DFT results

Within r2SCAN+D3(BJ)-ATM, orthorhombic Sn2OFBr (space group Cmme) (remark: doubtful: the cell's symmetry or starting geometry may have kept it from a lower structure) is found to have a static permittivity of 106.5.

tetragonal Rb2Ca2SbBi (space group P4mm) (-3% [100] uniaxial strain) was studied in PBEsol (remark: doubtful), where its static permittivity equals 11.7.

triclinic CaCl4 (space group P-1) was studied in r²SCAN, where its static permittivity equals 9.0.

rhombohedral Cs3RhF6 (space group R-3) was studied in LDA, where its static permittivity equals 6.6.

Within PBEsol, LiNbO3-type zinc tin trioxide (space group R3c) (+2.25% [0001] uniaxial strain) (remark: doubtful) is found to have a static permittivity of 17.0.

Within r²SCAN, tetragonal ordered In0.5Al0.5BN2 (space group I-42m) is found to have a static permittivity of 15.2.

orthorhombic trilead tetraoxide (space group Pbam) (+1.5% [010] uniaxial strain) was studied in r²SCAN, where its static permittivity equals 23.5. In experiments on unstrained Pb3O4 (P42/mbc), the static permittivity is 17.8.

rhombohedral YInCO (space group R-3m) was studied in r²SCAN (remark: doubtful), where its static permittivity equals 20.4.

rhombohedral ordered MgSe0.5Te0.5 (space group R-3m) was studied in PBEsol, where its static permittivity equals 20.5.

orthorhombic calcium orthosilicate (space group Fddd) was studied in r2SCAN+D4, where its static permittivity equals 8.3.

cubic BeZn3Te4 (space group P-43m) ((001) biaxial strain, ε = +1.5%) was studied in BLYP+D3(BJ)-ATM, where its static permittivity equals 10.8.

monoclinic ordered Na1.5Li0.5SrO2 (space group Cm) was studied in PBEsol, where its static permittivity equals 12.6.